crystal & symmetry & system & theory & remark & isotropic ⁷³Ge hyperfine constant [MHz] & ⁷³Ge axial hyperfine parameter b (defined by A∥ = a + 2b) [MHz] \\
\hline
wurtzite AlN & P63mc & Ge on Al's site next to Mg on Al's site, charge +1, spin 1/2, about Cs symmetry, nucleus: Ge with 4 N at 1.85 to 1.88 Å, part of the defect, 4.95 Å from the atom with the most spin & r2SCAN on HSE06 geometries & the isotropic part lacks core polarization & 0.51 & -0.12 \\
diamond-cubic Ge & Fd-3m & Sb–vacancy pair (E center), at the measured lattice, charge -1, spin 1, about C3v symmetry, nucleus: Ge with 4 Ge at 2.45 to 2.46 Å, 4.24 Å from the atom with the most spin, mean of 3 alike & PBEsol on HSE06 geometries & the ground state is unsure; probably depends on the cell's size; the isotropic part lacks core polarization & -2.08 & -0.61 \\
monoclinic O2Zr & P21/c & complex formed by a F-for-O substitution and a Ge-for-Zr substitution, charge 0, spin 1/2, on the O site with 3 Zr at a mean 2.09 Å, about C1 symmetry, nucleus: Ge with 4 O at 1.83 to 2.23 Å, part of the defect and with the most spin & DFT-HSE06 & this charge is never the stable one; the isotropic part lacks core polarization & -1123 & -14.1 \\
argutite (GeO2) & - & Sc-for-Ge substitution, charge 0, spin 1/2, about Cs symmetry, nucleus: Ge with 6 O at 1.88 to 1.91 Å, 4.32 Å from the atom with the most spin, mean of 2 alike & DD-PBE0 on HSE06 geometries & the isotropic part lacks core polarization & 1.35 & -0.08 \\